compound; symmetry; method; net moment [μB per atom]
orthorhombic Ca1 Cu2 O3; Pmmn; r2SCAN; 0.00